Tl3U2NpSe6 in No. 12 / r²SCAN+rVV10 shifted to the HSE06 gap / refractive index at 589 nm in a direction 23° from the b axis 2.45 / index of refraction at 23° to the a-axis for a wavelength of 589 nm 2.58 / principal refractive index at 589 nm (axis nearly normal to the ab plane) 2.99
Ni5O8 in No. 44 / r²SCAN+U shifted to the HSE06 gap / refractive index n along [100] at λ = 589 nm 3.71 / index of refraction along b at a wavelength of 589 nm 3.70 / index of refraction for c-polarized light (589 nm) 2.90
CsTl2OsCl8 in P2/m / r²SCAN+rVV10 shifted to the HSE06 gap / refractive index at 50° from [001] at a wavelength of 589 nm 1.25 / index of refraction along b at a wavelength of 589 nm 1.89 / index of refraction at 29° to the a-axis for a wavelength of 589 nm 2.20
Y2IrO6 in P21/c / r²SCAN shifted to the HSE06 gap / index of refraction at 7° to the a-axis for a wavelength of 589 nm 2.86 / index of refraction along b at a wavelength of 589 nm 3.00 / principal refractive index at 589 nm (axis nearly normal to the ab plane) 3.36